Computed values

At the r2SCAN with semicore states level, an O atom (bonded to 1 In, 1 Ga and 1 Zn at 1.82 to 2.13 Å) in a-InGaZnO (In:Ga:Zn = 2:1:3) (sample 5, generated by quenching, no defect introduced) (remark: such values missed their lab check; a learned potential made the glass) shows a NQCC C_Q for ¹⁷O of 4.32 MHz.